DFT results

* indium gallium aluminum phosphide InGaAl5P7 in R3m, V_{Al} (q = 0) (site 4 of 5), simulation box of 42 atoms: DFT (LDA) (remark: doubtful) net spin moment of the cell 0.989 μB
* In6PAs5 in R3, neutral As-on-In antisite (site 4 of 4), 48-atom cell: DFT (r2SCAN) net spin moment of the cell 0.000 μB, largest spin moment on one atom 0.000 μB
* CsK4CuO2Se in P4/mmm, Cd_{Cu}, 1 out of 4: PBEsol+U (remark: doubtful: the moment doesn't fit the electron count, so bands are partly filled on this k-mesh) net spin moment of the cell 0.750 μB, largest spin moment on one atom 0.152 μB
* KSbO3 in Fd-3m, Ti substituting for Sb, 1 in 8: TM net spin moment of the cell 1 μB, largest spin moment on one atom 0.115 μB